| Crystal | Symmetry | Case | Functional | Remark | Result |
|---|---|---|---|---|---|
| Ti3VMo2Ru2N4 | C2 | - | r²SCAN | - | density of states N(E) averaged over approximately E_F ± 0.4 eV 0.605 states/eV per atom; maximum phonon frequency at Γ (simulation cell) 660.5 1/cm; energy relative to the composition-weighted average of Ti₂MoRuN₂ and V₂MoRuN₂ in their Imm2 forms 8.068 meV atom⁻¹ |
| Lu₂ZnIn | I4/mmm | - | HSE | - | density of states N(E) averaged over approximately E_F ± 0.4 eV 0.479 states/eV per atom; maximum phonon frequency at Γ (simulation cell) 162.4 1/cm |
| ZrNb2ReS8 | P3m1 | +1.6% biaxial strain in the (0001) plane | DFT-LDA | - | density of states N(E) averaged over approximately E_F ± 0.4 eV 0.620 states/eV per atom; highest spin moment of any atom 0.000 μB |
| Nb₃Mn₂Pd | P4/mmm | - | WC | - | density of states N(E) averaged over approximately E_F ± 0.4 eV 0.720 states/eV per atom |
| SnSi₆C₂Ge₅ | R3m | - | GFN1-xTB (tight binding) | - | density of states N(E) averaged over approximately E_F ± 0.4 eV 0.127 states/eV per atom |
| γ′-Co₃Al | - | - | GGA-PBEsol | - | density of states N(E) averaged over approximately E_F ± 0.4 eV 1.475 states/eV per atom; spin polarization ratio near the Fermi energy -65.20 %; maximum phonon frequency at Γ (simulation cell) 374.0 1/cm; highest spin moment of any atom 1.317 μB |
| HfZr₅Rh₄Cu₂ | I4mm | - | GGA-PBEsol | - | density of states N(E) averaged over approximately E_F ± 0.4 eV 0.832 states/eV per atom; G_VRH 42.05 GPa; Young's modulus (Voigt–Reuss–Hill average) 116.2 GPa; maximum phonon frequency at Γ (simulation cell) 213.6 1/cm; energy relative to the composition-weighted average of Hf₃Rh₂Cu and Zr₃Rh₂Cu in their P4/mmm forms 2.686 meV atom⁻¹; Poisson's ratio ν_H in the Hill approximation 0.382 |
| CdCoCu₄O₆ | Pmm2 | - | GGA-PBEsol | not the ground state | density of states N(E) averaged over approximately E_F ± 0.4 eV 0.495 states/eV per atom; spin polarization ratio near the Fermi energy -26.23 %; G_VRH 28.51 GPa; Young's modulus (Voigt–Reuss–Hill average) 77.13 GPa; highest spin moment of any atom 2.356 μB; Poisson's ratio ν_H in the Hill approximation 0.353 |
| Ir₃RhCu | Cm | - | r²SCAN | - | density of states N(E) averaged over approximately E_F ± 0.4 eV 0.938 states/eV per atom; maximum phonon frequency at Γ (simulation cell) 219.4 1/cm |
| Si₃C | P3m1 | at 9 GPa | r²SCAN | doubtful: the cell's symmetry or starting geometry may have kept it from a lower structure | density of states N(E) averaged over approximately E_F ± 0.4 eV 0.279 states/eV per atom |
| TiTaMo₃ | Fmm2 | - | HSE | - | density of states N(E) averaged over approximately E_F ± 0.4 eV 0.714 states/eV per atom |
| TaNbPt2Pd8 | C2/m | +1.5% uniaxial strain along [100] | mBEEF | - | density of states N(E) averaged over approximately E_F ± 0.4 eV 0.632 states/eV per atom |
| TaV₅Se₄ | Cmmm | - | rVV10 | - | density of states N(E) averaged over approximately E_F ± 0.4 eV 0.881 states/eV per atom; G_VRH 35.92 GPa; Young's modulus (Voigt–Reuss–Hill average) 92.23 GPa; maximum phonon frequency at Γ (simulation cell) 313.8 1/cm; energy relative to the composition-weighted average of Ta₃Se₂ and V₃Se₂ in their I4/mmm forms 14.03 meV atom⁻¹; Poisson's ratio ν_H in the Hill approximation 0.284 |
| Mo₂Co₅NiAl₄ | I4/mmm | - | GGA-PBEsol | - | density of states N(E) averaged over approximately E_F ± 0.4 eV 0.656 states/eV per atom; G_VRH 113.1 GPa; Young's modulus (Voigt–Reuss–Hill average) 289.2 GPa; maximum phonon frequency at Γ (simulation cell) 412.6 1/cm; energy relative to the composition-weighted average of MoNi₃Al₂ and MoCo₃Al₂ in their P4/mmm forms 3.091 meV atom⁻¹; Poisson's ratio ν_H in the Hill approximation 0.279 |
| Cu₃AsSeS₃ | R3m | - | DFT-LDA | - | density of states N(E) averaged over approximately E_F ± 0.4 eV 0.404 states/eV per atom; maximum phonon frequency at Γ (simulation cell) 338.5 1/cm; energy relative to the composition-weighted average of Cu₃AsS₄ and Cu₃AsSe₄ in their P4̄3m forms 5.010 meV atom⁻¹ |
| LaLuScAu₃ | I4/mmm | - | HISS | - | density of states N(E) averaged over approximately E_F ± 0.4 eV 0.552 states/eV per atom |
| Sc₃IrPt₂ | C2/m | - | BEEF-vdW | doubtful: the cells may differ in a second way, such as a distortion that only some of them made, so their differences needn't come from the stated change | density of states N(E) averaged over approximately E_F ± 0.4 eV 0.596 states/eV per atom |
| WMo2Mn | Imm2 | - | HSE | - | density of states N(E) averaged over approximately E_F ± 0.4 eV 0.634 states/eV per atom |
| In₃Te₂S₂ | C2/m | - | TM | - | density of states N(E) averaged over approximately E_F ± 0.4 eV 0.230 states/eV per atom |
| NbVAl | Imma | - | GGA-PBEsol | - | density of states N(E) averaged over approximately E_F ± 0.4 eV 0.875 states/eV per atom |
| Sc₄Nb₃VSi₄ | I4̄2m | - | r²SCAN | - | density of states N(E) averaged over approximately E_F ± 0.4 eV 0.752 states/eV per atom; maximum phonon frequency at Γ (simulation cell) 339.2 1/cm |
| ZrMoCN | P31m | - | r²SCAN | - | density of states N(E) averaged over approximately E_F ± 0.4 eV 0.439 states/eV per atom |
| MgMnPt₂ | Pmmm | +1.5% [110] uniaxial strain | GGA-PBEsol | - | density of states N(E) averaged over approximately E_F ± 0.4 eV 0.384 states/eV per atom; maximum phonon frequency at Γ (simulation cell) 309.9 1/cm; highest spin moment of any atom 3.875 μB; energy difference ΔE with respect to the unstrained lattice 1.447 meV atom⁻¹; axial stress under uniaxial loading (tensile positive) 1.890 GPa |
| Ti3RuCoCu | P4mm | - | SCAN | - | density of states N(E) averaged over approximately E_F ± 0.4 eV 0.840 states/eV per atom |